Compound & Symmetry & Method & ΔH_f [eV per atom] \\
\hline
CuTiZr2 & #131 & r2SCAN+SOC & 0.04 \\